Task: estimate the DFT-HSE06 result for C8H24AlGe2P (P-1).
Answer: calculated least direct gap 5.04 eV and calculated band gap with spin-orbit coupling 4.93 eV